{"compound": "Zr5Ge3N", "space_group": "P63/mcm", "system": "neutral Zr-on-Ge antisite, 36-atom cell, from the pure elements", "method": "r2SCAN", "defect formation enthalpy ΔH_f [eV]": 3.71}
{"compound": "LiNbO2 (lithium niobite)", "space_group": "P6_3/mmc", "system": "Sb incorporated on the Nb sublattice, substitution level 1/8", "method": "SCAN+rVV10", "computed largest E_g near the Fermi energy [eV]": 1.085, "computed energy gap between occupied and unoccupied states [eV]": 0.093}
{"compound": "Ca2Ti2S5O", "space_group": "Fmm2", "method": "HSE06", "mean nearest-neighbour (NN) distance of sulfur for a coordination number of 2 [Å]": 2.418}
{"compound": "Y2ZnGa3(11-20) surface", "space_group": "P3m1", "system": "film thickness 8.7 Å", "method": "PBEsol", "WF [eV]": 4.17}